γ′-tetranickel nitride (-0.5% biaxial strain in the (110) plane) was studied in LDA (VWN), where its N(E) within ~0.2 eV of EF equals 1.574 states/eV per atom, its spin polarization P close to the Fermi level equals -38.34 % and its largest on-site spin moment equals 0.580 μ_B.
tetragonal SrBaTi2O6 (space group P4/mmm, no. 123) (on the lattice of SrBaHf2O6) was studied in DFT (PBEsol) (remark: doubtful), where its hole eff. mass (directional harmonic avg.) equals 1.278 m₀.